First-principles data

crystal	space group	system	experiment	functional	remark	result
TaNb4N5	Amm2	+2.4% biaxial strain in the (010) plane	-	WC	-	DOS within ~0.2 eV of E_F 0.083 states/eV per atom
bcc Fe	Im-3m	-	shear modulus = 81.6 GPa (293 K, soft), Young's modulus = 210 GPa (99% Fe), C11 = 231.4 GPa (α, single crystal)	GGA-PBEsol	-	DOS within ~0.2 eV of E_F 0.950 states/eV per atom; average Fermi velocity 4.122 10⁵ m/s; near-E_F spin polarization 45.84 %; VRH shear modulus G 100.9 GPa; E_Hill 264.3 GPa; elastic stiffness constant C11 328.2 GPa
BaZrAu4Al4	P4mm	-	-	GGA-PBE	-	DOS within ~0.2 eV of E_F 0.511 states/eV per atom
Cd4S2SeTe	Pmmm	-	-	GGA-PBE	-	DOS within ~0.2 eV of E_F 0.161 states/eV per atom
Zr2WMoN4	Cm	+0.5% isotropic strain within the (001) plane	-	r2SCAN meta-GGA	-	DOS within ~0.2 eV of E_F 0.284 states/eV per atom; strain energy E_s 0.959 meV atom⁻¹; average of the two in-plane principal stresses (tension taken as positive) 3.123 GPa
LiAg3	Pm-3m	-	-	GGA-PBEsol	doubtful	DOS within ~0.2 eV of E_F 0.334 states/eV per atom; average Fermi velocity 9.343 10⁵ m/s
manganese monotelluride	P63/mmc	+2.25% shear, axes [11-20] and [0001]	-	GGA-PBEsol	doubtful	DOS within ~0.2 eV of E_F 0.348 states/eV per atom
Ca3In	Fm-3m	+0.75% isotropic strain within the (111) plane	-	GGA-PBEsol	-	DOS within ~0.2 eV of E_F 0.688 states/eV per atom; average Fermi velocity 4.153 10⁵ m/s; strain energy E_s 0.778 meV atom⁻¹; average of the two in-plane principal stresses (tension taken as positive) 0.504 GPa
Ni3Cd3AlAs	Pmm2	under an applied pressure of 2.5 GPa	-	GGA-PBEsol	-	DOS within ~0.2 eV of E_F 0.366 states/eV per atom
Ni3In2Bi2	C2/m	-	-	AM05	-	DOS within ~0.2 eV of E_F 0.502 states/eV per atom
TaNbW2Mo2	Amm2	-0.8% isotropic strain within the (100) plane	-	GGA-PBEsol	-	DOS within ~0.2 eV of E_F 0.474 states/eV per atom; strain energy E_s 3.349 meV atom⁻¹; average of the two in-plane principal stresses (tension taken as positive) -4.002 GPa
ScGe2InTe5	P3m1	-	-	rev-vdW-DF2	doubtful	DOS within ~0.2 eV of E_F 0.155 states/eV per atom
Co7GeSi	P3m1	-	-	WC	-	DOS within ~0.2 eV of E_F 1.165 states/eV per atom; near-E_F spin polarization -60.08 %; maximum local spin moment 1.569 μ_B
CSi3	R3m	-	-	DFT-LDA	-	DOS within ~0.2 eV of E_F 0.186 states/eV per atom; average Fermi velocity 7.254 10⁵ m/s
hcp Ag	P63/mmc	-3.6% biaxial strain in the (0001) plane, other dimensions held	-	r2SCAN meta-GGA	-	DOS within ~0.2 eV of E_F 0.266 states/eV per atom; average Fermi velocity 14.20 10⁵ m/s; average of the two in-plane principal stresses (tension taken as positive) -11.33 GPa
Ir2Pd	I4/mmm	uniaxial strain ε = -2% along [001]	-	GGA-PBEsol	-	DOS within ~0.2 eV of E_F 1.280 states/eV per atom